* Ti8VCo (P4/m): r2SCAN bulk modulus 118 GPa
* Ba(VO)2(PO4)2·4H2O (P-1): r2SCAN+U bulk modulus 72 GPa